- LaTaCl8 (P2): PBE+D3(BJ) density ρ 3.436 g/cm3, mean nearest-neighbor separation 2.427 angstrom, unit-cell parameter a 5.958 angstrom, length of lattice vector b 7.706 angstrom, lattice parameter c 6.366 angstrom, β angle of the conventional unit cell 93.75 degrees
- trigonal CrHfC (P3m1): GGA-PBEsol magnetic moment 0.21 μ_B/atom
- monoclinic MoTiZr2Si8 (P2), [100] axis strained uniaxially by +2%: GGA-PBE density of electronic states g(E) within roughly 0.4 eV on either side of the Fermi level 0.342 states/eV per atom, strain energy 3.890 meV atom⁻¹, σ (uniaxial, tension positive) 4.152 GPa
- monoclinic ZrGeSi2O8 (P2/m), (100) in-plane biaxial strain of -2%: PET-OMat-S (machine-learned potential) strain energy 9.795 meV atom⁻¹, avg. in-plane stress (+ = tension) -8.338 GPa